DFT results

single Pt adatom on a pseudomorphic Pt monolayer on Ru(0001)
functional: r2SCAN+rVV10
remark: the added element's arrangement is assumed
nearest-neighbour distance to Pt at the saddle point for the most facile hop: 2.52 angstrom
height above the topmost atom of the clean surface at the saddle point of the lowest-barrier hop: 2.03 angstrom
net Bader charge at the saddle point of the lowest-energy hopping path: -0.08 e
abs(m_s) of the adatom from Hirshfeld partitioning, saddle point of the lowest-barrier hop: 0.00 μB

a single Al adatom on Pt(111)
functional: r2SCAN+rVV10
remark: the program warned about an electronic state
nearest-neighbour distance to Pt at the saddle point for the most facile hop: 2.33 angstrom
height above the topmost atom of the clean surface at the saddle point of the lowest-barrier hop: 1.77 angstrom
net Bader charge at the saddle point of the lowest-energy hopping path: 1.47 e
abs(m_s) of the adatom from Hirshfeld partitioning, saddle point of the lowest-barrier hop: 0.00 μB